Task: estimate the r²SCAN+rVV10 result for the 121Sb Mössbauer spectrum of SbAs (R3m, No. 160).
Answer: Sb Mössbauer shift δ (w.r.t. InSb) -3.36 mm/s, eQV_zz(Sb) 4.11 mm/s, zz component of the Sb electric-field-gradient tensor in its principal axis system -9.37 ×10²¹ V/m² and quadrupole asymmetry parameter for antimony 0.00

Q: What does r²SCAN+U give for Na2CuV2O4F6·2H2O (P2_1/c, No. 14)?
A: The size of the Cu NMR quadrupolar coupling C_Q is 113 MHz, the maximum copper nuclear quadrupole resonance (NQR) frequency is 58.8 MHz, the zz component of the V electric-field-gradient tensor in its principal axis system is -5.63 ×10²¹ V/m², the quadrupole asymmetry parameter for vanadium is 0.45, the size of the V NMR quadrupolar coupling C_Q is 7.08 MHz and the maximum vanadium nuclear quadrupole resonance (NQR) frequency is 1.48 MHz.

Q: What does r²SCAN+rVV10 shifted to the HSE06 gap give for RbPbI3 (Pnma, No. 62)?
A: The refractive index at 589 nm for light polarized along a is 2.32, the n (E ∥ b, λ = 589 nm) is 2.40 and the c-axis refractive index at 589 nm is 2.35.

Task: estimate the r2SCAN result for SrBeAsH (P3m1, No. 156).
Answer: size of the Be NMR quadrupolar coupling C_Q 0.151 MHz, maximum beryllium nuclear quadrupole resonance (NQR) frequency 0.075 MHz, zz component of the As electric-field-gradient tensor in its principal axis system -7.22 ×10²¹ V/m², quadrupole asymmetry parameter for arsenic 0.00, size of the As NMR quadrupolar coupling C_Q 54.3 MHz and maximum arsenic nuclear quadrupole resonance (NQR) frequency 27.1 MHz

Task: estimate the r2SCAN result for Tb3Rh3Ga8 (Immm, No. 71).
Answer: D(E_F) 0.51 per eV per atom

Task: estimate the r2SCAN result for Gd3O4Cl (Cmcm, No. 63).
Answer: formation enthalpy -3.59 eV atom⁻¹

Task: estimate the r2SCAN result for Y4CSe (P2/m, No. 10).
Answer: volume 26.1 A^3/atom

Task: estimate the r²SCAN+U result for CoSb2O4 (P4_2/m, No. 84).
Answer: B_0 58 GPa

Q: What does r²SCAN+U give for Cs2CuPu3O12 (P-1, No. 2)?
A: The average net Bader charge per Cs atom is 0.92 e, the average net Bader charge per Cu atom is 1.34 e, the average net Bader charge per Pu atom is 2.76 e and the average net Bader charge per O atom is -0.95 e.

Task: estimate the r²SCAN+rVV10 result for CsRhPuS3 (P21/m).
Answer: size of the spin moment per rhodium atom with spin-orbit interaction included 0.26 μ_B and size of the spin moment per plutonium atom with spin-orbit interaction included 4.15 μ_B

Q: What does r2SCAN give for CrNi14Pt (P4/mmm, No. 123)?
A: The D(E_F) is 1.19 per eV per atom.

Q: What does r²SCAN+U give for CaCrF5 (P2_1/c, No. 14)?
A: The formation enthalpy is -3.56 eV atom⁻¹.